DFT results

At the PBEsol level, orthorhombic tungsten monoboride (+1% uniaxial strain along [001]) shows a density of states within about 0.2 eV of the Fermi level of 0.390 states/eV per atom, a mean Fermi velocity of 6.719 10⁵ m/s, an energy relative to the unstrained cell of 1.310 meV/atom and a uniaxial stress, positive in tension of 4.093 GPa.